Computed values

Q: What does PBEsol+U give for Co on the Cr site in Tl2Cr2PbO8 in R-3m, No. 166 (site fraction 1/4)?
A: The computed widest DOS gap near the Fermi level E_F is 0.576 eV and the computed E_gap (HOMO-LUMO) is 0.000 eV.

Q: What does DFT (r2SCAN) give for the (100) surface of MgRh2Ni in I-4m2, No. 119 (3.7 Å thin film)?
A: The mean nearest-neighbour distance is 2.499 angstrom, the film thickness t from the outermost nuclear positions is 2.860 angstrom and the minimum nearest-neighbour distance is 2.444 angstrom.

Q: What does DFT-PBEsol give for Zr3NbTi2Ge4 in Amm2, No. 38?
A: The formation enthalpy is -0.79 eV/atom.

Task: estimate the DFT (r2SCAN) result for Ru7IrSi8 in Fmmm, No. 69 (remark: doubtful).
Answer: electronic density of states near the Fermi level (within about 0.4 eV) 0.344 states/eV per atom

Q: What does DFT (r2SCAN) give for the (11-20) surface of La2RhAs2 in P6_3/mmc, No. 194 (8.5 Å thin film)?
A: The work function φ is 3.59 eV.

Task: estimate the DFT (LDA) result for a neutral C vacancy in SnGe14C in P3m1, No. 156 (64-atom supercell).
Answer: electronic density of states near the Fermi level (within about 0.4 eV) 0.119 states/eV per atom

Task: estimate the PET-OMat-S (machine-learned potential) result for RuZn6 in Fm-3m.
Answer: incompressibility 105 GPa

Q: What does DFT (r2SCAN) give for a neutral La vacancy (site 2 of 2) in La3GeSe2 in Immm (30-atom cell, from the pure elements)?
A: The formation energy is 3.75 eV.

Task: estimate the PBEsol+DMFT result for BaSrCrO4 in P2_1/m, No. 11.
Answer: largest paramagnetic-state d-shell local moment at long times 1.850 Bohr magnetons and maximum instantaneous local moment of a d shell 2.218 Bohr magnetons

Task: estimate the DFT (r2SCAN) result for a neutral Se vacancy in Li2HgSiSe4 in I-42m (32-atom cell).
Answer: computed widest DOS gap near the Fermi level E_F 1.301 eV and computed E_gap (HOMO-LUMO) 1.301 eV

Task: estimate the DFT (r2SCAN) result for the (001) surface of CrPdAs in Pnma (15.1 Å film).
Answer: net magnetization 1.08 μ_B/atom

Q: What does hybrid DFT (HSE06) give for the (10-10) surface of Nb4V2Mo3 in P-3m1 (11.6 Å film)?
A: The computed band gap is 0.00 eV.

Q: What does MEAM (force field) give for Mo2Pd3 in I4/mmm, No. 139 (remark: doubtful: it relaxed to a cell whose proportions differ from the given one's by over 8%)?
A: The volume per atom is 15.0 Å3/atom.

Task: estimate the DFT (LDA) result for Zn substituting for In in In2MnZr2S6 in C2/m (1 in 6) (remark: not the ground state).
Answer: net magnetic moment of the simulation cell (spin only) 14.06 Bohr magnetons and largest atomic spin magnetic moment 4.199 Bohr magnetons

Task: estimate the hybrid DFT (HSE06) result for a (110) film of CaYPt2 (about 10 Å thick (on the ordered crystal's own axes)).
Answer: electronic density of states near the Fermi level (within about 0.2 eV) 0.395 states/eV per atom

Q: What does hybrid DFT (HSE06) give for a (11-20) film of BaCdOS (about 8 Å thick (on the ordered crystal's own axes))?
A: The computed smallest direct gap is 3.231 eV.